Simulation summary

GaInO4Zn in P2/m, Al-Zn pair (Al_Ga–Zn_Ga), Ga and Zn ordered in rows, charge 0, spin 1/2, about Cs symmetry by DD-PBE0 on HSE06 geometries → net spin on all the Al atoms -0.01 electrons, net spin on all the Ga atoms 0.00 electrons, net spin on all the In atoms 0.00 electrons, net spin on all the O atoms 1.01 electrons, net spin on all the Zn atoms 0.01 electrons
oxidation of the Si–Si bond in the silicon cluster model SiH2(OH)–Si(OH)3 by aqueous peracetic acid, 3 further explicit waters, etchant at 1 mol/L, multistep oxidation by LC-ωPBE-D3(BJ)/SMD//B3LYP-D4 (remark: this method missed its lab check) → Gibbs energy of the reactant complex relative to the separated reactants (25 °C) 11.3 kJ/mol, Gibbs energy of the first transition state relative to the separated reactants (Si-O forms, 25 °C) 77.4 kJ/mol, Gibbs energy of the intermediate relative to the separated reactants (with the bond whole, 25 °C) 70.3 kJ/mol, Gibbs energy of the second transition state relative to the separated reactants (Si-O forms, Si-Si breaks and O-O breaks, 25 °C) 77.8 kJ/mol, Gibbs energy of the product complex relative to the separated reactants (25 °C) -567.7 kJ/mol
step in which adsorbed CHCHCHC(CH)CHC and adsorbed O react to give adsorbed CCHCHC(CH)CHC and adsorbed OH on Rh(111) by r²SCAN+rVV10//rev-vdW-DF2 (remark: the same calculation in rev-vdW-DF2 missed its lab check; the slab's lower magnetic state isn't used) → activation barrier from the separately adsorbed reactants 1.54 eV
reaction Ru(C6H6)(chd)* → Ru(chd)* + C6H6* on Ru(0001) precovered with 10.1 H per nm², 1.59 nm² cell, chd: 1,3-cyclohexadiene by harmonic transition-state theory on rev-vdW-DF2 (remark: this method missed its lab check on clean surfaces' barriers; the search may have missed a lower arrangement of the layer; the path may rise further; only an estimate, as no saddle converged; may be too fast, as any rise to the separated fragments isn't counted) → log10 of the forward rate constant in s⁻¹ (200 °C) 4.4, log10 of the forward rate constant in s⁻¹ (300 °C) 5.7, log10 of the forward rate constant in s⁻¹ (400 °C) 6.6